Computed values

CaBe2Ge2-type ThNi₂P₂; GGA-PBEsol (remark: without LO-TO splitting); highest optical phonon frequency at Γ: 347 cm-1
hcp Pd [P6₃/mmc, #194]; SevenNet-l3i5 (machine-learned potential) (remark: without LO-TO splitting); highest optical phonon frequency at Γ: 191 cm-1
TiMo₂S₃Se₃ [P3m1, #156]; GFN1-xTB (tight binding) (remark: doubtful: it relaxed to a cell whose proportions differ from the given one's by over 8%; without LO-TO splitting); highest optical phonon frequency at Γ: 356 cm-1
hexagonal TiB₂, (112̄0) biaxial strain, ε∥ = -3%, ε⊥ = 0; SevenNet-0 (machine-learned potential) (remark: without LO-TO splitting); highest optical phonon frequency at Γ: 952 cm-1